{"formula": "gas-phase reaction Ti(N(CH3)2)4 + SiH3NHSiH3 → Ti(N(SiH3)2)(N(CH3)2)3 + HN(CH3)2", "case": "second reactant: a molecular model of an imide bridge; surface modeled: silicon nitride", "xc": "transition-state theory with Eckart tunneling on r2SCAN-D4//ωB97X-D3(BJ)", "remark": "not checked against measurements; one step's saddle wasn't found in DFT", "log10 of the rate constant in cm³ molecule⁻¹ s⁻¹ (100 °C, high-pressure limit)": -20.4, "log10 of the rate constant in cm³ molecule⁻¹ s⁻¹ (200 °C, high-pressure limit)": -19.5, "log10 of the rate constant in cm³ molecule⁻¹ s⁻¹ (300 °C, high-pressure limit)": -18.8, "log10 of the rate constant in cm³ molecule⁻¹ s⁻¹ (400 °C, high-pressure limit)": -18.4}
{"formula": "gas-phase ligand exchange between Sb(N(CH3)2)3 and SiH2Cl2 giving Sb(N(CH3)2)2Cl and SiH2ClN(CH3)2", "xc": "transition-state theory with Eckart tunneling on PBE0-D3(BJ)//ωB97X-D3(BJ)", "remark": "not checked against measurements; part of the path wasn't followed, so the barrier may be higher; a lower saddle may exist; overstated, as the saddle lies below the reactants", "log10 of the rate constant in cm³ molecule⁻¹ s⁻¹ (100 °C, high-pressure limit)": -17.8, "log10 of the rate constant in cm³ molecule⁻¹ s⁻¹ (200 °C, high-pressure limit)": -17.5, "log10 of the rate constant in cm³ molecule⁻¹ s⁻¹ (300 °C, high-pressure limit)": -17.3, "log10 of the rate constant in cm³ molecule⁻¹ s⁻¹ (400 °C, high-pressure limit)": -17.1}
{"formula": "bimolecular oxidative-addition reaction between Rh(CH2CHCH2)(CO)2(g) and CH4(g) producing RhH(CH2CHCH2)(CH3)(CO)2(g)", "xc": "transition-state theory with Eckart tunneling on CCSD(T)//ωB97X-D3(BJ)", "remark": "the same calculation in ωB97M-V missed its lab check on rates; may be far slower at low pressure; its basis overbinds saddles with such heavy atoms, so the barrier is probably too low", "log10 of the rate constant in cm³ molecule⁻¹ s⁻¹ (100 °C, high-pressure limit)": -34.2, "log10 of the rate constant in cm³ molecule⁻¹ s⁻¹ (200 °C, high-pressure limit)": -29.7, "log10 of the rate constant in cm³ molecule⁻¹ s⁻¹ (300 °C, high-pressure limit)": -26.7, "log10 of the rate constant in cm³ molecule⁻¹ s⁻¹ (400 °C, high-pressure limit)": -24.6}
{"formula": "gas-phase ligand-exchange reaction WH2Cl4 + SiH4 → WH3Cl3 + SiH3Cl", "xc": "transition-state theory with Eckart tunneling on PW6B95-D3(BJ)//ωB97X-D3(BJ)", "remark": "not checked against measurements; a lower saddle may exist", "log10 of the rate constant in cm³ molecule⁻¹ s⁻¹ (100 °C, high-pressure limit)": -17.8, "log10 of the rate constant in cm³ molecule⁻¹ s⁻¹ (200 °C, high-pressure limit)": -17.0, "log10 of the rate constant in cm³ molecule⁻¹ s⁻¹ (300 °C, high-pressure limit)": -16.5, "log10 of the rate constant in cm³ molecule⁻¹ s⁻¹ (400 °C, high-pressure limit)": -16.0}
{"formula": "the gas-phase ligand exchange SiH2ClCH3 + Al(CH3)3 → SiH2(CH3)2 + Al(CH3)2Cl", "xc": "transition-state theory with Eckart tunneling on ωB97M-V//ωB97X-D3(BJ)", "remark": "not checked against measurements", "log10 of the rate constant in cm³ molecule⁻¹ s⁻¹ (100 °C, high-pressure limit)": -26.3, "log10 of the rate constant in cm³ molecule⁻¹ s⁻¹ (200 °C, high-pressure limit)": -23.9, "log10 of the rate constant in cm³ molecule⁻¹ s⁻¹ (300 °C, high-pressure limit)": -22.3, "log10 of the rate constant in cm³ molecule⁻¹ s⁻¹ (400 °C, high-pressure limit)": -21.2}
{"formula": "the gas-phase abstraction Al(CH3)3 + O → Al(CH2)(CH3)2 + OH", "xc": "transition-state theory with Eckart tunneling on r2SCAN-D4//ωB97X-D3(BJ)", "remark": "in ωB97M-V at 300 °C it's limited by collisions, so only an upper bound; overstated, as the saddle lies below the reactants; the pair may be trapped as a complex", "log10 of the rate constant in cm³ molecule⁻¹ s⁻¹ (100 °C, high-pressure limit)": -9.2, "log10 of the rate constant in cm³ molecule⁻¹ s⁻¹ (200 °C, high-pressure limit)": -9.2, "log10 of the rate constant in cm³ molecule⁻¹ s⁻¹ (300 °C, high-pressure limit)": -9.1, "log10 of the rate constant in cm³ molecule⁻¹ s⁻¹ (400 °C, high-pressure limit)": -9.1}
{"formula": "the gas-phase protolysis Sn(CH3)(OH)3 + H2O → Sn(OH)4 + CH4", "xc": "transition-state theory with Eckart tunneling on ωB97M-V//ωB97X-D3(BJ)", "remark": "this method missed its lab check on rates", "log10 of the rate constant in cm³ molecule⁻¹ s⁻¹ (100 °C, high-pressure limit)": -32.0, "log10 of the rate constant in cm³ molecule⁻¹ s⁻¹ (200 °C, high-pressure limit)": -28.4, "log10 of the rate constant in cm³ molecule⁻¹ s⁻¹ (300 °C, high-pressure limit)": -25.9, "log10 of the rate constant in cm³ molecule⁻¹ s⁻¹ (400 °C, high-pressure limit)": -24.1}
{"formula": "gas-phase reaction Hf(CH3)2Cp2 + HOSiH2OSiH2OH → Hf(OSiH2OSiH2OH)(CH3)2Cp + CpH", "case": "path: direct proton transfer from the second OH; second reactant: a molecular model of a pair of neighbouring silanols; surface modeled: silica", "xc": "transition-state theory with Eckart tunneling on PBE0-D3(BJ)//ωB97X-D3(BJ)", "remark": "not checked against measurements; part of the path wasn't followed, so the barrier may be higher", "log10 of the rate constant in cm³ molecule⁻¹ s⁻¹ (100 °C, high-pressure limit)": -23.0, "log10 of the rate constant in cm³ molecule⁻¹ s⁻¹ (200 °C, high-pressure limit)": -21.9, "log10 of the rate constant in cm³ molecule⁻¹ s⁻¹ (300 °C, high-pressure limit)": -21.2, "log10 of the rate constant in cm³ molecule⁻¹ s⁻¹ (400 °C, high-pressure limit)": -20.6}
{"formula": "homogeneous gas-phase protolytic reaction between SiH2(CH3)2 and H2 producing SiH3CH3 and CH4", "xc": "transition-state theory with Eckart tunneling on PW6B95-D3(BJ)//ωB97X-D3(BJ)", "remark": "the same calculation in ωB97M-V missed its lab check on rates", "log10 of the rate constant in cm³ molecule⁻¹ s⁻¹ (100 °C, high-pressure limit)": -52.1, "log10 of the rate constant in cm³ molecule⁻¹ s⁻¹ (200 °C, high-pressure limit)": -43.9, "log10 of the rate constant in cm³ molecule⁻¹ s⁻¹ (300 °C, high-pressure limit)": -38.4, "log10 of the rate constant in cm³ molecule⁻¹ s⁻¹ (400 °C, high-pressure limit)": -34.5}
{"formula": "the gas-phase ligand exchange Rh(hfac)(CO)2 + SiH(CH3)3 → RhH(CO)2 + Si(CH3)3(OC(CF3)(CHC(CF3)(O)))", "case": "hfac: hexafluoroacetylacetonate", "xc": "transition-state theory with Eckart tunneling on PW6B95-D3(BJ)//ωB97X-D3(BJ)", "remark": "not checked against measurements", "log10 of the rate constant in cm³ molecule⁻¹ s⁻¹ (100 °C, high-pressure limit)": -28.4, "log10 of the rate constant in cm³ molecule⁻¹ s⁻¹ (200 °C, high-pressure limit)": -25.7, "log10 of the rate constant in cm³ molecule⁻¹ s⁻¹ (300 °C, high-pressure limit)": -23.9, "log10 of the rate constant in cm³ molecule⁻¹ s⁻¹ (400 °C, high-pressure limit)": -22.6}
{"formula": "gas-phase protolysis Ti(N(CH3)2)3Cp + N2H4 → Ti(N(CH3)2)3(NH2NH) + CpH", "xc": "transition-state theory with Eckart tunneling on PBE0-D3(BJ)//ωB97X-D3(BJ)", "remark": "the same calculation in ωB97M-V missed its lab check on rates; part of the path wasn't followed, so the barrier may be higher", "log10 of the rate constant in cm³ molecule⁻¹ s⁻¹ (100 °C, high-pressure limit)": -23.4, "log10 of the rate constant in cm³ molecule⁻¹ s⁻¹ (200 °C, high-pressure limit)": -21.6, "log10 of the rate constant in cm³ molecule⁻¹ s⁻¹ (300 °C, high-pressure limit)": -20.4, "log10 of the rate constant in cm³ molecule⁻¹ s⁻¹ (400 °C, high-pressure limit)": -19.6}
{"formula": "WF6 + GeH3 → WF5 + GeH3F (abstraction, gas phase)", "xc": "transition-state theory with Eckart tunneling on CCSD(T)//ωB97X-D3(BJ)", "remark": "not checked against measurements; strong spin-orbit coupling is left out; its basis overbinds saddles with such heavy atoms, so the barrier is probably too low", "log10 of the rate constant in cm³ molecule⁻¹ s⁻¹ (100 °C, high-pressure limit)": -15.3, "log10 of the rate constant in cm³ molecule⁻¹ s⁻¹ (200 °C, high-pressure limit)": -14.5, "log10 of the rate constant in cm³ molecule⁻¹ s⁻¹ (300 °C, high-pressure limit)": -14.0, "log10 of the rate constant in cm³ molecule⁻¹ s⁻¹ (400 °C, high-pressure limit)": -13.7}
{"formula": "the gas-phase protolysis Nb(CH3)3Cl2 + HCOOH → Nb(HCOO)(CH3)3Cl + HCl", "xc": "transition-state theory with Eckart tunneling on CCSD(T)//ωB97X-D3(BJ)", "remark": "the same calculation in ωB97M-V missed its lab check on rates; its basis overbinds saddles with such heavy atoms, so the barrier is probably too low", "log10 of the rate constant in cm³ molecule⁻¹ s⁻¹ (100 °C, high-pressure limit)": -16.6, "log10 of the rate constant in cm³ molecule⁻¹ s⁻¹ (200 °C, high-pressure limit)": -16.2, "log10 of the rate constant in cm³ molecule⁻¹ s⁻¹ (300 °C, high-pressure limit)": -15.9, "log10 of the rate constant in cm³ molecule⁻¹ s⁻¹ (400 °C, high-pressure limit)": -15.7}
{"formula": "vapor-phase protolysis MoO2F2 + (CH3)2NNH2 -> MoO2(CH3N(CH3)NH)F + HF", "xc": "transition-state theory with Eckart tunneling on PBE0-D3(BJ)//ωB97X-D3(BJ)", "remark": "the same calculation in ωB97M-V missed its lab check on rates", "log10 of the rate constant in cm³ molecule⁻¹ s⁻¹ (100 °C, high-pressure limit)": -15.3, "log10 of the rate constant in cm³ molecule⁻¹ s⁻¹ (200 °C, high-pressure limit)": -15.3, "log10 of the rate constant in cm³ molecule⁻¹ s⁻¹ (300 °C, high-pressure limit)": -15.3, "log10 of the rate constant in cm³ molecule⁻¹ s⁻¹ (400 °C, high-pressure limit)": -15.3}
{"formula": "the gas-phase abstraction Al(CH3CH(CH3)O)(CH3)2 + NH2 → Al(CH3CH(CH2)O)(CH3)2 + NH3", "xc": "transition-state theory with Eckart tunneling on r2SCAN-D4//ωB97X-D3(BJ)", "remark": "overstated, as the saddle lies below the reactants", "log10 of the rate constant in cm³ molecule⁻¹ s⁻¹ (100 °C, high-pressure limit)": -9.2, "log10 of the rate constant in cm³ molecule⁻¹ s⁻¹ (200 °C, high-pressure limit)": -9.2, "log10 of the rate constant in cm³ molecule⁻¹ s⁻¹ (300 °C, high-pressure limit)": -9.2, "log10 of the rate constant in cm³ molecule⁻¹ s⁻¹ (400 °C, high-pressure limit)": -9.3}
{"formula": "insertion reaction SiH2I2 + SiF2 → SiH2ISiF2I in the gas phase", "xc": "transition-state theory with Eckart tunneling on ωB97M-V//ωB97X-D3(BJ)", "remark": "this method missed its lab check on rates; may be far slower at low pressure", "log10 of the rate constant in cm³ molecule⁻¹ s⁻¹ (100 °C, high-pressure limit)": -23.7, "log10 of the rate constant in cm³ molecule⁻¹ s⁻¹ (200 °C, high-pressure limit)": -21.8, "log10 of the rate constant in cm³ molecule⁻¹ s⁻¹ (300 °C, high-pressure limit)": -20.5, "log10 of the rate constant in cm³ molecule⁻¹ s⁻¹ (400 °C, high-pressure limit)": -19.6}
{"formula": "the gas-phase protolysis Al(CH3)2Cl + HN(CH3)2 → Al(N(CH3)2)(CH3)Cl + CH4", "xc": "transition-state theory with Eckart tunneling on r2SCAN-D4//ωB97X-D3(BJ)", "remark": "the same calculation in ωB97M-V missed its lab check on rates", "log10 of the rate constant in cm³ molecule⁻¹ s⁻¹ (100 °C, high-pressure limit)": -13.8, "log10 of the rate constant in cm³ molecule⁻¹ s⁻¹ (200 °C, high-pressure limit)": -14.0, "log10 of the rate constant in cm³ molecule⁻¹ s⁻¹ (300 °C, high-pressure limit)": -14.1, "log10 of the rate constant in cm³ molecule⁻¹ s⁻¹ (400 °C, high-pressure limit)": -14.1}
{"formula": "homogeneous gas-phase protolytic reaction between WH3F3 and H2 producing WH4F2 and HF", "xc": "transition-state theory with Eckart tunneling on CCSD(T)//ωB97X-D3(BJ)", "remark": "the same calculation in ωB97M-V missed its lab check on rates; its basis overbinds saddles with such heavy atoms, so the barrier is probably too low", "log10 of the rate constant in cm³ molecule⁻¹ s⁻¹ (100 °C, high-pressure limit)": -28.8, "log10 of the rate constant in cm³ molecule⁻¹ s⁻¹ (200 °C, high-pressure limit)": -25.3, "log10 of the rate constant in cm³ molecule⁻¹ s⁻¹ (300 °C, high-pressure limit)": -23.0, "log10 of the rate constant in cm³ molecule⁻¹ s⁻¹ (400 °C, high-pressure limit)": -21.4}
{"formula": "vapor-phase conversion of W(CH3)6 to W(N(CH3)2)(CH3)5 by ligand exchange with SiH3N(CH3)2 (byproduct SiH3CH3)", "xc": "transition-state theory with Eckart tunneling on r2SCAN-D4//ωB97X-D3(BJ)", "remark": "not checked against measurements", "log10 of the rate constant in cm³ molecule⁻¹ s⁻¹ (100 °C, high-pressure limit)": -40.5, "log10 of the rate constant in cm³ molecule⁻¹ s⁻¹ (200 °C, high-pressure limit)": -35.8, "log10 of the rate constant in cm³ molecule⁻¹ s⁻¹ (300 °C, high-pressure limit)": -32.8, "log10 of the rate constant in cm³ molecule⁻¹ s⁻¹ (400 °C, high-pressure limit)": -30.6}
{"formula": "homogeneous gas-phase protolytic reaction between Ta(CH3)3Cl2 and HCOOH producing Ta(HCOO)(CH3)3Cl and HCl", "xc": "transition-state theory with Eckart tunneling on PBE0-D3(BJ)//ωB97X-D3(BJ)", "remark": "the same calculation in ωB97M-V missed its lab check on rates", "log10 of the rate constant in cm³ molecule⁻¹ s⁻¹ (100 °C, high-pressure limit)": -15.7, "log10 of the rate constant in cm³ molecule⁻¹ s⁻¹ (200 °C, high-pressure limit)": -15.6, "log10 of the rate constant in cm³ molecule⁻¹ s⁻¹ (300 °C, high-pressure limit)": -15.4, "log10 of the rate constant in cm³ molecule⁻¹ s⁻¹ (400 °C, high-pressure limit)": -15.2}
{"formula": "the gas-phase insertion RuCl2(CO)3 + SiCl2 → Ru(SiCl3)Cl(CO)3", "xc": "transition-state theory with Eckart tunneling on CCSD(T)//ωB97X-D3(BJ) (ωB97X-V for some structures)", "remark": "the same calculation in ωB97M-V missed its lab check on rates; in ωB97M-V at 300 °C it's limited by collisions, so only an upper bound; overstated, as the saddle lies below the reactants; may be far slower at low pressure; its basis overbinds saddles with such heavy atoms, so the barrier is probably too low", "log10 of the rate constant in cm³ molecule⁻¹ s⁻¹ (100 °C, high-pressure limit)": -9.6, "log10 of the rate constant in cm³ molecule⁻¹ s⁻¹ (200 °C, high-pressure limit)": -9.5, "log10 of the rate constant in cm³ molecule⁻¹ s⁻¹ (300 °C, high-pressure limit)": -9.5, "log10 of the rate constant in cm³ molecule⁻¹ s⁻¹ (400 °C, high-pressure limit)": -9.5}
{"formula": "the gas-phase oxygen transfer MoBr4 + N2O → MoOBr4 + N2", "xc": "transition-state theory with Eckart tunneling on PW6B95-D3(BJ)//ωB97X-D3(BJ)", "remark": "the same calculation in ωB97M-V missed its lab check on rates; spin-contaminated; needs a change of spin, so may be far slower; a path in another spin may be far faster; a far lower saddle may exist", "log10 of the rate constant in cm³ molecule⁻¹ s⁻¹ (100 °C, singlet path, high-pressure limit)": -32.2, "log10 of the rate constant in cm³ molecule⁻¹ s⁻¹ (200 °C, singlet path, high-pressure limit)": -28.2, "log10 of the rate constant in cm³ molecule⁻¹ s⁻¹ (300 °C, singlet path, high-pressure limit)": -25.6, "log10 of the rate constant in cm³ molecule⁻¹ s⁻¹ (400 °C, singlet path, high-pressure limit)": -23.6}
{"formula": "the gas-phase protolysis MoCl5 + PH3 → Mo(PH2)Cl4 + HCl", "xc": "transition-state theory with Eckart tunneling on r2SCAN-D4//ωB97X-D3(BJ)", "remark": "the same calculation in ωB97M-V missed its lab check on rates", "log10 of the rate constant in cm³ molecule⁻¹ s⁻¹ (100 °C, high-pressure limit)": -21.3, "log10 of the rate constant in cm³ molecule⁻¹ s⁻¹ (200 °C, high-pressure limit)": -19.8, "log10 of the rate constant in cm³ molecule⁻¹ s⁻¹ (300 °C, high-pressure limit)": -18.7, "log10 of the rate constant in cm³ molecule⁻¹ s⁻¹ (400 °C, high-pressure limit)": -17.9}
{"formula": "gas-phase ligand-exchange reaction PtH(CH3)(CO)2 + BH3 → PtH2(CO)2 + BH2CH3", "xc": "transition-state theory with Eckart tunneling on PW6B95-D3(BJ)//ωB97X-D3(BJ)", "remark": "not checked against measurements; overstated, as the saddle lies below the reactants", "log10 of the rate constant in cm³ molecule⁻¹ s⁻¹ (100 °C, high-pressure limit)": -14.0, "log10 of the rate constant in cm³ molecule⁻¹ s⁻¹ (200 °C, high-pressure limit)": -13.9, "log10 of the rate constant in cm³ molecule⁻¹ s⁻¹ (300 °C, high-pressure limit)": -13.8, "log10 of the rate constant in cm³ molecule⁻¹ s⁻¹ (400 °C, high-pressure limit)": -13.7}
{"formula": "gas-phase ligand-exchange reaction TaBr5 + SiH2I2 → TaBr4I + SiH2BrI", "xc": "transition-state theory with Eckart tunneling on PW6B95-D3(BJ)//ωB97X-D3(BJ)", "remark": "not checked against measurements", "log10 of the rate constant in cm³ molecule⁻¹ s⁻¹ (100 °C, high-pressure limit)": -22.9, "log10 of the rate constant in cm³ molecule⁻¹ s⁻¹ (200 °C, high-pressure limit)": -21.5, "log10 of the rate constant in cm³ molecule⁻¹ s⁻¹ (300 °C, high-pressure limit)": -20.5, "log10 of the rate constant in cm³ molecule⁻¹ s⁻¹ (400 °C, high-pressure limit)": -19.8}
{"formula": "gas-phase ligand-exchange reaction TaBr5 + GeH4 → TaHBr4 + GeH3Br", "xc": "transition-state theory with Eckart tunneling on ωB97M-V//ωB97X-D3(BJ)", "remark": "not checked against measurements", "log10 of the rate constant in cm³ molecule⁻¹ s⁻¹ (100 °C, high-pressure limit)": -24.8, "log10 of the rate constant in cm³ molecule⁻¹ s⁻¹ (200 °C, high-pressure limit)": -22.3, "log10 of the rate constant in cm³ molecule⁻¹ s⁻¹ (300 °C, high-pressure limit)": -20.7, "log10 of the rate constant in cm³ molecule⁻¹ s⁻¹ (400 °C, high-pressure limit)": -19.6}
{"formula": "the gas-phase oxidative addition TaHCp2 + CH3OH → TaH2(CH3O)Cp2", "xc": "transition-state theory with Eckart tunneling on PBE0-D3(BJ)//ωB97X-D3(BJ)", "remark": "the same calculation in ωB97M-V missed its lab check on rates; needs a change of spin, so may be far slower; may be far slower at low pressure; a path in another spin may be far faster; strong spin-orbit coupling is left out", "log10 of the rate constant in cm³ molecule⁻¹ s⁻¹ (100 °C, singlet path, high-pressure limit)": -15.5, "log10 of the rate constant in cm³ molecule⁻¹ s⁻¹ (200 °C, singlet path, high-pressure limit)": -15.5, "log10 of the rate constant in cm³ molecule⁻¹ s⁻¹ (300 °C, singlet path, high-pressure limit)": -15.4, "log10 of the rate constant in cm³ molecule⁻¹ s⁻¹ (400 °C, singlet path, high-pressure limit)": -15.3}
{"formula": "gas-phase ligand-exchange reaction TiBr4 + TiCl4 → TiBr3Cl + TiBrCl3", "xc": "transition-state theory with Eckart tunneling on PBE0-D3(BJ)//ωB97X-D3(BJ)", "remark": "not checked against measurements", "log10 of the rate constant in cm³ molecule⁻¹ s⁻¹ (100 °C, high-pressure limit)": -16.6, "log10 of the rate constant in cm³ molecule⁻¹ s⁻¹ (200 °C, high-pressure limit)": -16.3, "log10 of the rate constant in cm³ molecule⁻¹ s⁻¹ (300 °C, high-pressure limit)": -16.0, "log10 of the rate constant in cm³ molecule⁻¹ s⁻¹ (400 °C, high-pressure limit)": -15.8}
{"formula": "gas-phase protolysis Pt(MeCp)(CH3)3 + N2H4 → Pt(NH2NH)(MeCp)(CH3)2 + CH4", "xc": "transition-state theory with Eckart tunneling on PBE0-D3(BJ)//ωB97X-D3(BJ)", "remark": "the same calculation in ωB97M-V missed its lab check on rates", "log10 of the rate constant in cm³ molecule⁻¹ s⁻¹ (400 °C, high-pressure limit)": -27.5}
{"formula": "the gas-phase ligand exchange NbI5 + SiH(CH3)3 → NbHI4 + SiI(CH3)3", "xc": "transition-state theory with Eckart tunneling on ωB97M-V//ωB97X-D3(BJ)", "remark": "not checked against measurements", "log10 of the rate constant in cm³ molecule⁻¹ s⁻¹ (100 °C, high-pressure limit)": -19.9, "log10 of the rate constant in cm³ molecule⁻¹ s⁻¹ (200 °C, high-pressure limit)": -19.1, "log10 of the rate constant in cm³ molecule⁻¹ s⁻¹ (300 °C, high-pressure limit)": -18.5, "log10 of the rate constant in cm³ molecule⁻¹ s⁻¹ (400 °C, high-pressure limit)": -18.0}
{"formula": "homogeneous gas-phase protolytic reaction between TaH2(CH3)Cl2 and H2 producing TaH3Cl2 and CH4", "xc": "transition-state theory with Eckart tunneling on CCSD(T)//ωB97X-D3(BJ)", "remark": "the same calculation in ωB97M-V missed its lab check on rates; its basis overbinds saddles with such heavy atoms, so the barrier is probably too low", "log10 of the rate constant in cm³ molecule⁻¹ s⁻¹ (100 °C, high-pressure limit)": -21.5, "log10 of the rate constant in cm³ molecule⁻¹ s⁻¹ (200 °C, high-pressure limit)": -19.6, "log10 of the rate constant in cm³ molecule⁻¹ s⁻¹ (300 °C, high-pressure limit)": -18.3, "log10 of the rate constant in cm³ molecule⁻¹ s⁻¹ (400 °C, high-pressure limit)": -17.3}
{"formula": "bimolecular oxidative-addition reaction between Ir(CH2CHCH2)(CO)3(g) and CH3CH2I(g) producing Ir(CH2CHCH2)(C2H5)I(CO)3(g)", "xc": "transition-state theory with Eckart tunneling on PBE0-D3(BJ)//ωB97X-D3(BJ)", "remark": "the same calculation in ωB97M-V missed its lab check on rates; may be far slower at low pressure; backside and radical paths weren't searched", "log10 of the rate constant in cm³ molecule⁻¹ s⁻¹ (100 °C, high-pressure limit)": -37.9, "log10 of the rate constant in cm³ molecule⁻¹ s⁻¹ (200 °C, high-pressure limit)": -33.0, "log10 of the rate constant in cm³ molecule⁻¹ s⁻¹ (300 °C, high-pressure limit)": -29.9, "log10 of the rate constant in cm³ molecule⁻¹ s⁻¹ (400 °C, high-pressure limit)": -27.6}